Compound, Symmetry, System, Method, Remark, Result
Tb4Co2C3, P2/m, (10-1) slab, DFT (r2SCAN), -, work function Φ 4.23 eV
Y16Mo15O48Te, P-1, -, hybrid DFT (HSE06), -, volume per atom 12.2 Å^3/atom
ScTa3O9, P21/m, -, r2SCAN+rVV10, -, elastic shear modulus 76 GPa; Young's modulus of elasticity 196 GPa
CuCr2Te4, Fd-3m, (100) slab, DFT (r2SCAN), "on the second side of (100), O next to Cr, H to Te", "adsorption energy ΔE_ads of H2O dissociated into neighboring fragments, calculated with r2SCAN 0.48 eV"
Hf2Ni3Si4, Cmce, "(110) slab, spin-paired calculation", DFT (r2SCAN), -, work function Φ 4.48 eV
Y4Al3Si, Imm2, -, DFT (r2SCAN), -, elastic shear modulus 50 GPa; Young's modulus of elasticity 121 GPa
PdSe, P42/m, -, r2SCAN+rVV10, -, total magnetic moment per atom 0.00 Bohr magnetons per atom
Cu2CdSiTe2S2, C2, -, hybrid DFT (HSE06), -, theoretical direct band gap 1.66 eV; bandgap calculated with spin–orbit coupling (SOC) 1.58 eV; density ρ 5.18 g cm⁻³; decomposition energy ΔEd (compound minus competing phases) 54 meV atom⁻¹